DFT results

* monoclinic intermetallic Pd2In (space group C2/m, monoclinic): PET-OMat-S (machine-learned potential) Hill shear modulus 41.79 GPa, modulus of elasticity (Hill average) 113.0 GPa, polycrystalline Poisson's ratio ν (Hill average) 0.352, speed of sound (longitudinal, polycrystalline) 4.142 km/s, speed of sound (shear waves, polycrystal) 1.979 km/s, θD^el 257.7 K
* rhombohedral Rh4As4Te3Se (space group R3, rhombohedral): DFT (r2SCAN) direction-averaged hole mass mh (harmonic mean) 0.300 m0